Computed values

compound; space group; method; remark; magnetic moment [μB per atom]
Nb₂₀Mn₂O₁₇; I4/mmm; r2SCAN; the magnetic order is undecided; 0.00
LaCr3; P4/nmm; r2SCAN; the magnetic order is undecided; 0.15
PdPt2Au; Pmmn; r2SCAN; -; 0.00
TeS₇; P2₁2₁2₁; r²SCAN+rVV10; -; 0.00
IrOsTi₃; P4mm; r2SCAN; -; 0.00
V₂Tl₂O₇; Fd3̄m; r²SCAN+rVV10; the magnetic order is undecided; 0.02
BiScSnO5; Pbam; r²SCAN+rVV10; -; 0.00
corundum-type Ir₂O₃; -; r2SCAN; -; 0.00